First-principles data

r²SCAN run on Ta-for-Si substitution at the (114)[1-10] symmetric tilt grain boundary in WSi2 with the C11b structure, Si substitutional site, 1.7 Å off the boundary plane, 1 solute/0.82 nm² (remark: not checked against measurements) finished: E_seg vs. substitutional solute in bulk WSi2 (E_seg < 0: segregation favored) = -0.98 eV